First-principles data

pristine C54 TiSi2(001), surface Si atom (bonded to 3 Si and 4 Ti, and to Al of the adsorbate; 0.5 Å below the adsorbate-free surface's top heavy atom) beside reacted AlMeCl2 (inserted into a surface bond), coverage 0.64 per nm²; r2SCAN+rVV10 (remark: the thin slab distorts; the surface is metastable, as it has a lower form; other products may be lower); shortest bond length Si-Si 2.32 Å; longest bond length Si-Si 2.37 Å; shortest bond length Si-Ti 2.55 Å; longest bond length Si-Ti 2.89 Å; bond length Si-Al (to the adsorbate) 2.59 Å